DFT results

rhombohedral MgCd2InPd6Si2 in R3m / PET-OMat-S (machine-learned potential) (remark: doubtful: the cell and its end members may not have kept one structure) / energy of mixing ΔE_mix (reference states: MgCdPd3Si and CdInPd3Si, both in space group R3m): -0.869 meV atom⁻¹